Computed values

TaCuAl in Amm2 was studied in r2SCAN, where its second-largest principal plasma energy ħω_p as a fraction of the largest equals 0.66, its fraction of incident solar radiation absorbed by a flat surface equals 41 %, its visible light transmission (VLT) at 10 nm film thickness equals 23.8 %, its −ε′/ε″ (555 nm) equals 0.10, its reflectance R at λ = 555 nm equals 54 % and its variation of reflectance R with polarisation at 555 nm equals 4 points.